r2SCAN+U gives TlAg₂NiF₈ (#10) a mean Bader basin volume (Tl) of 16.0 Å³, a mean Bader basin volume (Ag) of 17.0 Å³, a mean Bader basin volume (Ni) of 9.0 Å³ and a mean Bader basin volume (F) of 14.7 Å³.